DFT results

EuPtSn (#62) | PBE+U | calculated gap between filled and empty bands at the mesh's k-points, which can be wider than the band gap (0 if under 0.1 eV) 0.00 eV
Pb5HfMn4O15 (Cmm2) | PBE+U | calculated gap between filled and empty bands at the mesh's k-points, which can be wider than the band gap (0 if under 0.1 eV) 0.00 eV